We ran r²SCAN ΔSCF on r²SCAN+rVV10 geometries on a C atom (bonded to 3 H and C) of intact adsorbed BuSH on 0.25 ML O(hcp)/Ru(0001)-(2×2) (θ = 0.99 nm⁻²) (remark: its lab check passed, but had no case like this) and found that its core-level C 1s binding energy (from the Fermi level, calibrated to one measured line) is 284.30 eV.
When a C atom (in C12H15HfS; bonded to 3 C and Hf; one of 2 alike) of the adsorbed product of the step O-Hf(MeCp)2(OMe)* + H2S → O-Hf(MeCp)2(SH)* + MeOH (earlier: Hf(MeCp)2Me(OMe) binds at O-H and loses Me as CH4) on low-cristobalite SiO2 (101) facet terminated by single silanols at 4.9/nm² (θ = 0.61 nm⁻²) is calculated with PBEsol ΔSCF on r²SCAN+rVV10 geometries (remark: its lab check passed, but had no case like this; the product may have lower forms), the core-level C 1s binding energy (from the vacuum level of the adsorbate-free surface, calibrated to one measured line) is 290.39 eV.